Computed values

CsAuTe (space group Pmma, orthorhombic), (001) facet, thickness t = 21.8 Å / HSE03+SOC / ionisation energy 3.67 eV
AuGaBrI3 (space group P1, triclinic), two-dimensional crystal, 1 ML / TASK (remark: doubtful) / ionisation energy 6.48 eV
NaMgCuF6 (space group P312, trigonal), (11-20) facet, thickness t = 5.1 Å / r2SCAN+rVV10 (remark: doubtful: the run may have ended in a false, metastable or unconverged electronic or spin state) / ionisation energy 8.54 eV
ordered In0.8Ga0.2As0.6Sb0.4 (space group R3m, rhombohedral), (11-20) facet, thickness t = 8.7 Å / DFT-HSE06 / ionisation energy 5.11 eV